{"formula": "wurtzite AlP (10-10)", "sg": "P63mc, #186", "case": "d_slab = 10.0 Å", "xc": "DFT (r2SCAN)", "surface energy [J/m²]": 0.92}
{"formula": "Co2NiSi6 (110)", "sg": "Immm, #71", "case": "d_slab = 12.2 Å", "xc": "SevenNet-l3i5 (machine-learned potential)", "surface energy [J/m²]": 1.25}
{"formula": "Ni3Sn4 (110)", "sg": "C2/m, #12", "case": "d_slab = 11.4 Å", "xc": "DFT-PBEsol", "surface energy [J/m²]": 1.28}
{"formula": "Ag2Al5 (11-20)", "sg": "R-3m, #166", "case": "d_slab = 4.3 Å", "xc": "DFT (r2SCAN)", "remark": "doubtful: it includes the strain energy of another functional's geometry", "surface energy [J/m²]": 1.01}
{"formula": "Ni (001)", "case": "d_slab = 8.7 Å", "xc": "DFT-PBE", "remark": "doubtful: it includes the strain energy of another functional's geometry", "surface energy [J/m²]": 2.25, "expt.": "Ni (Fm-3m): mean surface energy = 1.86 J/m²"}
{"formula": "ZnIn2 (101)", "sg": "I4/mcm, #140", "case": "d_slab = 6.5 Å", "xc": "DFT-PBE", "surface energy [J/m²]": 0.44}
{"formula": "Ag2NiSn (100)", "sg": "P4/nmm, #129", "case": "d_slab = 8.3 Å", "xc": "DFT-PBE", "surface energy [J/m²]": 0.97}
{"formula": "ZrTi2N3 (10-10)", "sg": "P-3m1, #164", "case": "d_slab = 5.3 Å", "xc": "DFT (r2SCAN)", "surface energy [J/m²]": 2.74}